Crystal  Case  Theory  Result
first transition structure for H3O⁺-assisted scission of the Zr-O bond of Zr(OH)2F-OZr(OH)3, a molecular model of ZrO2, by HF in water  3 further explicit waters, etchant at 1 mol/L, its parts already together, a path on which the metal first binds the new group; at this point: Zr-F forms  ωB97M-V/SMD//B3LYP-D4  Zr-O Wiberg bond order (bond to the leaving group) 1.01; WBI(Zr–F, forming) 0.17
the first transition state in the aqueous cleavage of the Zr-O bond of Zr(OH)3-OZr(OH)3 (a cluster model of ZrO2) by H2O2 (keeping its O-O bond)  3 further explicit waters, etchant at 1 mol/L, a path on which the metal first binds the new group; at this point: Zr-O forms  ωB97M-V/SMD//B3LYP-D4  Zr-O Wiberg bond order (bond to the leaving group) 0.45
the second transition state in the aqueous cleavage of the Zr-O bond of Zr(OH)3-OZr(OH)3 (a cluster model of ZrO2) by oxalic acid  3 further explicit waters, etchant at 1 mol/L, a path on which the metal first binds the new group; at this point: Zr-O forms  ωB97M-V/SMD//B3LYP-D4  Zr-O Wiberg bond order (bond to the leaving group) 0.51; IAO-derived charge of the zirconium center 1.77 e; IAO charge on the leaving O -0.81 e; WBI(Zr–O, forming) 0.06
Zr(OH)F2-OZr(OH)3 (ZrO2 cluster model) + F⁻ at TS1 of aqueous Zr-O bond cleavage  3 further explicit waters, etchant at 1 mol/L, a path on which the metal first binds the new group; at this point: Zr-F forms and H transfer  ωB97M-V/SMD//B3LYP-D4  Zr-O Wiberg bond order (bond to the leaving group) 0.84; IAO-derived charge of the zirconium center 1.80 e; IAO charge on the leaving O -0.84 e; WBI(Zr–F, forming) 0.04